First-principles data

Within r2SCAN+rVV10, a surface Si atom (bonded to 4 Co and 3 Si; 1.4 Å below the surface's top heavy atom; one of 9 alike) of bare CoSi2(111), ending in a Si-Co-Si trilayer is found to have a min. Si-Co bond distance of 2.30 Å, a Si-Co bond length (max) of 2.31 Å, a shortest Si-Si bond distance of 2.60 Å and a maximum Si–Si bond length of 2.61 Å.